First-principles data

SiO2(10-10) (P3221)/HfO2(110) (Fm-3m) by r2SCAN+rVV10 with HSE06 band edges -> valence band lineup (SiO2 measured from HfO2) -0.03 eV, conduction band lineup (SiO2 measured from HfO2) 2.40 eV
Na interstitial at the interface between Si0.5Ge0.5 and the Si(110) substrate, 1.19×10¹⁴/cm² by HSE06 (remark: the alloy is an ordered stand-in) -> interfacial segregation energy (Si bulk reference) -0.26 eV, energy to transfer the dopant from the Si0.5Ge0.5 interior to the interface 0.01 eV, site energy inside Si0.5Ge0.5 with respect to that inside Si -0.27 eV
FeAl/InAlAs2(110) interface by r2SCAN with HSE06 band edges (remark: this method failed a lab check: a barrier's change between two contacts on one III–V crystal; this method failed a lab check: a barrier's change between two nitrides or other such compounds on Si or Ge) -> barrier height ΦBn 0.31 eV, barrier height ΦBp 1.05 eV
HfGa3/GaN(10-10) interface by r²SCAN -> interface energy per unit area 1.04 J m-2